Formula; System; Theory; Remark; Intensity-weighted band centre (harmonic) [1/cm]
(101)-oriented alpha-cristobalite SiO2 with 4.9 Q3 Si-OH surface sites per nm²; "band of the bend of CH bonded to two C and Hf (the 5th highest in wavenumber of 5 such; 3 modes per cell) at the reacting site before the step O-Hf(C5H5)(OH)2* + H2O → O-Hf(OH)3* + CpH (earlier: HfCp(NMe2)3 binds at O-H and loses NMe2 as HNMe2, then H2O replaces the grafted group's NMe2 with OH, releasing HNMe2 (twice)), 1.6 nm² cell"; PBEsol; such values missed their lab check in r2SCAN+rVV10; 790